{"compound": "3C-silicon carbide", "system": "Cu at an interstitial site, charge state +1, free-carrier scattering neglected", "method": "PBEsol (partly with r²SCAN force constants) + T-matrix and Boltzmann transport", "remark": "the same calculation in r2SCAN missed its lab check on dopants that give free carriers; the defect's scattering is probably a little low; may not be converged in the phonon mesh", "defect density required to reduce the lattice thermal conductivity by 10% at room temperature [per cm³]": 2.2e+18, "defect density required to reduce the lattice thermal conductivity by 50% at room temperature [per cm³]": 6e+19}
{"compound": "diamond (carbon)", "system": "substitutional Sn dopant, uncharged", "method": "HSE06 (partly with r²SCAN force constants) + T-matrix and Boltzmann transport", "remark": "the same calculation in r2SCAN missed its lab check; from a small supercell, whose images affect the defect strongly", "defect density required to reduce the lattice thermal conductivity by 10% at room temperature [per cm³]": 1e+18, "defect density required to reduce the lattice thermal conductivity by 50% at room temperature [per cm³]": 1.6e+19}
{"compound": "ZnInGaO4", "space_group": "R3m", "system": "W on In's site, ordered model, charge +3, no free-carrier scattering, averaged over directions", "method": "HSE06 (partly with r²SCAN force constants) + T-matrix and Boltzmann transport", "remark": "the same calculation in r2SCAN missed its lab check on dopants that give free carriers; the defect's scattering is probably a little low; the change in the bonds probably reaches beyond the atoms calculated; the real, disordered material conducts heat much less well", "defect density required to reduce the lattice thermal conductivity by 10% at room temperature [per cm³]": 1.1e+19, "defect density required to reduce the lattice thermal conductivity by 50% at room temperature [per cm³]": 2.2e+20}